CoNiSi2(110) slab (Pmm2, #25), 4.4 Å slab / DFT-PBE / average DOS within approximately ±0.2 eV of the Fermi level 0.774 states/eV per atom / maximum atom-resolved spin moment 0.000 μ_B
CHf2N(110) slab (P4/mmm, #123), 9.1 Å slab / rev-vdW-DF2 / average DOS within approximately ±0.2 eV of the Fermi level 0.183 states/eV per atom
ordered HfTa0.5Nb0.5C2(010) slab (C2/m, #12), 8.1 Å slab / AM05 / average DOS within approximately ±0.2 eV of the Fermi level 0.277 states/eV per atom
Cu2Pt (P2_1/m, #11) / SCAN / average DOS within approximately ±0.2 eV of the Fermi level 0.425 states/eV per atom
Cd3Nb, thin (111)-oriented layer, about 12 Å thick, with lead in place of the outermost cadmium / DFT-PBE / average DOS within approximately ±0.2 eV of the Fermi level 0.621 states/eV per atom
Te(111) slab (Pm-3m, #221), 3.6 Å slab / DFT (LDA) / average DOS within approximately ±0.2 eV of the Fermi level 0.786 states/eV per atom
Ag3As (P6_3/mmc, #194) / RPBE / average DOS within approximately ±0.2 eV of the Fermi level 0.325 states/eV per atom
CSnTeZn(11-20) slab (R3m, #160), 5.7 Å slab / revPBE / average DOS within approximately ±0.2 eV of the Fermi level 0.363 states/eV per atom
α-O4Sr2V(001) slab (I4/mmm, #139), 6.3 Å slab / r²SCAN+rVV10 / average DOS within approximately ±0.2 eV of the Fermi level 0.372 states/eV per atom / spin polarization near E_F 95.11 % / maximum atom-resolved spin moment 0.771 μ_B
LaNiPtSi2(100) slab (I4mm, #107), 8.3 Å slab / WC / average DOS within approximately ±0.2 eV of the Fermi level 0.567 states/eV per atom
CuInO2 (R3m), (11-20) surface, 5.2 Å film / vdW-DF-cx / average DOS within approximately ±0.2 eV of the Fermi level 0.781 states/eV per atom
Si4TiV(110) slab (F222, #22), 4.0 Å slab / DFT-PBEsol / average DOS within approximately ±0.2 eV of the Fermi level 0.670 states/eV per atom